## V3Cu (Cmmm), (010) surface, 5.8 Å film
vdW-DF-C09 results
remark: doubtful: it includes the strain energy of another functional's geometry
surface energy: 2.90 J/m2

## WMoVSe6, 2D sheet
DFT-r2SCAN results
largest spin moment on one atom: 0.979 μB